- CH4 on partially silylated alpha-cristobalite SiO2(101) with 2.4 OSiMe3 and 2.4 OH per nm², undissociated, 0.61 molecules/nm²: RPA+rSE@PBEsol//r2SCAN+rVV10 (remark: not checked against measurements; one of several forms of this termination) Ead (negative values indicate attraction to the surface) -0.20 eV
- ZrCp(NMe2)3 adsorbed on bare Si(100), with buckled dimers (p(2×2)), undissociated, 0.85 molecules/nm²: rev-vdW-DF2//r2SCAN+rVV10 (remark: the same calculation in r2SCAN+rVV10 missed its lab check; partly dissociated, with a bond stretched by over 18%) Ead (negative values indicate attraction to the surface) -3.19 eV
- GaMe3 adsorbed on hydroxylated α-Al2O3(0001), with 15.3 bridging OH per nm², undissociated, 0.73 molecules/nm²: RPA+rSE@PBEsol//r2SCAN+rVV10 (remark: not checked against measurements) Ead (negative values indicate attraction to the surface) -1.12 eV
- Hf(OMe)4 adsorbed on amorphous HfO2 with 6.7 OH per nm², undissociated, 0.84 molecules/nm²: r2SCAN+rVV10 (remark: not checked against measurements; one small patch, and a learned potential made the glass; counts from the monomer, though the vapour can be largely dimers) Ead (negative values indicate attraction to the surface) -3.54 eV
- H2 adsorbed on Ru(0001) precovered with 1.3 cymene per nm², 1.59 nm² cell, cymene: p-cymene: r2SCAN+rVV10//rev-vdW-DF2 (remark: the same calculation in rev-vdW-DF2 missed its lab check on clean surfaces; an adsorbed state may be short-lived) adsorption energy, with more negative values meaning stronger binding -0.57 eV
- HCl on Cl-precovered Mo(110) (5.3 Cl/nm²), A = 1.12 nm²: r2SCAN+rVV10//rev-vdW-DF2 (remark: the same calculation in rev-vdW-DF2 missed its lab check on clean surfaces; an adsorbed state may be short-lived) adsorption energy, with more negative values meaning stronger binding -0.34 eV, E_ads − E_ads(clean surface), positive if weaker 0.09 eV